Calculated properties

Cu7Hg2Ga7Cl32 (P1, triclinic)
functional: r²SCAN
ρ: 3.31 g/cm3
energy above the convex hull of competing phases: 36 meV/atom
crystal binding energy relative to isolated atoms: 2.88 eV/atom